## Cu5CoSc6O13 (space group No. 38)
r2SCAN+U results
energy lowering from the trial's own spin structure to the most stable one found, whether collinear or non-collinear: 0.0 meV per magnetic atom
non-collinear energy gain ΔE at fixed cell and atomic positions: 0.0 meV per magnetic atom
energy gain of noncollinear order over the lowest collinear state: 0.0 meV per magnetic atom
noncoplanar energy gain ΔE vs. the lowest collinear or coplanar spin arrangement: 0.0 meV per magnetic atom
stabilisation of the most favourable collinear or non-collinear magnetic structure with respect to FM: 250 meV per magnetic atom
μ₀M (noncollinearity allowed): 0.00 T